Simulation summary

Compound; Symmetry; System; Functional; Remark; Result
RhCl3* → RhCl2* + Cl* on Rh(111) already carrying 9.9 × 10¹⁴ Si adatoms/cm²; -; in-plane cell area 1.01 nm²; harmonic transition-state theory on rev-vdW-DF2; "this method missed its lab check on clean surfaces' barriers; may be too fast, as any rise to the separated fragments isn't counted"; log10 of the reactive sticking probability at 300 °C 0.0
rocksalt magnesia; -; substitutional titanium on the magnesium site, charge 0, spin 1, about C2h symmetry, nucleus: Ti with 6 O at 2.14 to 2.19 Å, part of the defect and with the most spin; PBEsol on HSE06 geometries; "transition-metal guests' couplings missed their lab check; much of the isotropic part may be the PAW potential's error; the orbital term is left out, and may be large"; A_iso(⁴⁷Ti) 30.2 MHz
amorphous SiO2 with 4.1 OH per nm²; -; "Ge atom (in F2Ge; bonded to 2 F, and to 2 O of the surface) of the adsorbed product of the step O-H* + O-GeF3* → (O)2GeF2* + HF (earlier: GeF4 binds at O-H and loses F as HF), coverage 0.69 per nm²"; HSE06 ΔSCF on r²SCAN+rVV10 geometries; "its lab check passed, but had no case like this; one small patch, and a learned potential made the glass; the surface is metastable, as it has a lower form; a 3p hole stands in for the 3d one; the product may have lower forms"; Ge 3d5/2 binding energy (referenced to the vacuum level of the adsorbate-free surface, calibrated to one measured line) 39.60 eV
amorphous In-Ga-Zn-O (In:Ga:Zn = 1:1:4); -; "In atom (with a share of the trapped electrons; neighbours O at 2.04, 2.10 and 2.16 Å; nearest metal In at 2.77 Å; 2.69 Å from the defect) at interstitial H (charge -1; as a hydroxyl; nearest metals Zn at 2.5 Å, Zn at 2.5 Å, In at 2.7 Å, Zn at 2.7 Å and Zn at 2.8 Å)"; r²SCAN; "not checked against measurements; a learned potential made the glass; metals trap two of the electrons, and in HSE06 such forms are almost never as stable as charge +1; includes a lasting rearrangement of the glass; without the cell's charged background, about 0.2 eV higher per unit of positive charge; with the core hole its sign may differ"; "initial-state chemical shift of the In 1s binding energy from its mean in the defect-free film 0.21 eV; defect-induced initial-state shift in the In 1s binding energy of the same atom 0.07 eV"
beta-trisilicon tetranitride; -; defect pair of substitutional phosphorus on the silicon site and oxygen at an interstitial site, total magnetization (μB): 0 for q = +1, 1 for q = 0, metastable minimum for q = +1; DD-r²SCAN; "it has rearranged away from the named sites; a lower electronic state was found; the pair isn't bound at some charges; such values missed their lab check"; "energy released on relaxing charge state +1 from the equilibrium geometry of charge state 0 to its own 1.62 eV; energy released on relaxing charge state 0 from the equilibrium geometry of charge state +1 to its own 4.28 eV"
monoclinic hafnium dioxide; -; silver at an interstitial site, charge 0, spin 1/2, about C1 symmetry, nucleus: Hf with 7 O at 2.09 to 2.32 Å and 1 Ag at 2.57 Å, 2.57 Å from the atom with the most spin; r²SCAN on HSE06 geometries; this charge is never the stable one; N↑ − N↓ in the atom's Voronoi cell 0.133 electrons
uncovered (110) surface of TiO2 with the rutile structure; -; ordered monolayer of the alcohol C8H18O (R-OH → RO* + H*, R = octyl, H* on a surface anion), coverage 3.49 molecules nm⁻², 2 per surface cell; BEEF-vdW on rev-vdW-DF2 geometries; "not checked against measurements; sensitive to the slab's thickness; protons moved, so the layer isn't quite the equation's product"; grafting energy per molecule from the vapour onto the ungrafted surface (favourable when negative) -1.29 eV
amorphous indium-zinc oxide (1:3 In:Zn); -; "Zn atom (bonded to 4 O; 3.99 Å from the defect) at an O vacancy holding one H (charge -1; as H on metal; the missing O was bonded to 3 In and 1 Zn; nearest metals In at 1.6 Å, In at 2.0 Å, Zn at 2.3 Å, In at 2.7 Å and In at 3.6 Å)"; HSE06 on r²SCAN geometries; "such values missed their lab check; a learned potential made the glass; it may ionize in a larger cell; metals trap two of the electrons, and in HSE06 such forms are almost never as stable as charge +1"; ⁶⁷Zn quadrupolar coupling constant C_Q 20.6 MHz
hafnium monocarbide; Fm-3m; chlorine at an interstitial site, Cl kicks out one C and occupies its site, Cl2 partial pressure of 1 bar, neglecting compound formation; RPBE on rescaled r²SCAN geometries; not checked against measurements; "log₁₀ solubility of Cl (Cl/host atomic ratio) at 100 °C -66.7; log₁₀ solubility of Cl (Cl/host atomic ratio) at 400 °C -38.6; log₁₀ solubility of Cl (Cl/host atomic ratio) at 800 °C -25.5"
amorphous In-Ga-Zn oxide (In:Ga:Zn = 3:1:2); -; "O atom (neighbours In at 2.05 Å (which has 5 O), In at 2.09 Å (6 O), In at 2.13 Å (6 O); 2.41 Å from the defect) at interstitial H (charge -1; as H on metal; nearest metals Zn at 1.7 Å, In at 1.9 Å, In at 2.2 Å, In at 2.8 Å and In at 3.2 Å)"; r²SCAN ΔSCF; "not checked against measurements; a learned potential made the glass; usually not the lowest form at this charge; without the cell's charged background, about 0.2 eV higher per unit of positive charge"; O 1s binding energy relative to the average for oxygen in the defect-free film -0.54 eV
Si0.5Ge0.5(100) (2×1) reconstruction with one Cl on each atom of the dimers; -; "etch step Cl2(g) → 2 Cl (together on the site's own Si), with the surface's Ge-Si (the named bond) and Si-Cl parted, and Ge-Cl formed (the first reaction of Cl2 near the Si-Ge back bond of (*Ge)(*Si)SiCl2; once the site has reacted with 1 Cl2), surface area of 1.22 nm² per cell"; transition-state theory on rev-vdW-DF2//r²SCAN+rVV10; "r2SCAN+rVV10 missed its lab check on barriers; a higher saddle may lie on the way; another bond may react more easily; includes the strain of a crowded layer; one random arrangement of the alloy"; "log10 of the reaction rate per free site (s⁻¹) from the gas at 1 Torr and 25 °C -5.9; log10 of the reaction rate per free site (s⁻¹) from the gas at 1 Torr and 250 °C -2.3; log10 of the reaction rate per free site (s⁻¹) from the gas at 1 Torr and 600 °C -0.3; lg(k/s⁻¹) at 25 °C, reactant already adsorbed 0.8; lg(k/s⁻¹) at 250 °C, reactant already adsorbed 5.4"
polar orthorhombic (Pca21) HfO2 with La on 3.12% of the cation sites and P on 3.12% of the cation sites; -; stress-free, one quasi-random Hf30LaPO64 cell, uniform polarization reversal with the polar and spacer layers swapping roles; GGA-PBEsol; "not checked against measurements; another path to the same state is lower"; transition-state energy for polarization switching, relative to the initial polar state 84.3 meV per formula unit